Calculated properties

## low-density a-InGaZnO$_{4}$ (ρ = 5.53 g/cm³), 96 O atoms, quenched sample no. 1, free of defects
r2SCAN results
remark: such values missed their lab check; a learned potential made the glass
average magnitude of the ¹⁷O quadrupole coupling constant C_Q over all O atoms: 3.72 MHz
mean abs(C_Q) of ¹⁷O (51 sites, O–metal CN = 3): 4.78 MHz
mean abs(C_Q) of ¹⁷O (45 sites, O–metal CN = 4): 2.52 MHz

## amorphous In-Ga-Zn oxide (In:Ga:Zn = 1:3:2), defect-free
LAK on r2SCAN geometries results
remark: such values missed their lab check; a learned potential made the glass
average magnitude of the ¹⁷O quadrupole coupling constant C_Q (mean of 6 melt-quenched structures): 3.94 MHz
mean ¹⁷O QCC magnitude (C_Q, lowest of 6 quenched configurations): 3.66 MHz
mean absolute ¹⁷O quadrupolar coupling constant C_Q (maximum of 6 quenched samples): 4.13 MHz
scatter (1σ) of the mean size of the quadrupole coupling C_Q of ¹⁷O (over 6 quenched samples): 0.16 MHz
mean size of the quadrupole coupling C_Q of ⁶⁷Zn (mean over 6 quenched samples): 22.3 MHz
mean size of the quadrupole coupling C_Q of ⁶⁷Zn (lowest of 6 quenched samples): 20.3 MHz

## amorphous In-Ga-Zn oxide (In:Ga:Zn = 5:1:3), defect-free
HSE06 on r2SCAN geometries results
remark: such values missed their lab check; a learned potential made the glass
average magnitude of the ¹⁷O quadrupole coupling constant C_Q (mean of 4 melt-quenched structures): 3.13 MHz
mean ¹⁷O QCC magnitude (C_Q, lowest of 4 quenched configurations): 2.93 MHz
mean absolute ¹⁷O quadrupolar coupling constant C_Q (maximum of 4 quenched samples): 3.26 MHz
scatter (1σ) of the mean size of the quadrupole coupling C_Q of ¹⁷O (over 4 quenched samples): 0.16 MHz
mean size of the quadrupole coupling C_Q of ⁶⁷Zn (mean over 4 quenched samples): 21.5 MHz
mean size of the quadrupole coupling C_Q of ⁶⁷Zn (lowest of 4 quenched samples): 19.9 MHz

## amorphous In-Zn oxide (In:Zn = 1:2), 84 O atoms, defect-free, quenched sample 2
LAK on r2SCAN geometries results
remark: such values missed their lab check; a learned potential made the glass
average magnitude of the ¹⁷O quadrupole coupling constant C_Q over all O atoms: 2.57 MHz
mean abs(C_Q) of ¹⁷O (12 sites, O–metal CN = 3): 3.75 MHz
mean abs(C_Q) of ¹⁷O (69 sites, O–metal CN = 4): 2.40 MHz
mean abs(C_Q) of ¹⁷O (3 sites, O–metal CN = 5): 1.70 MHz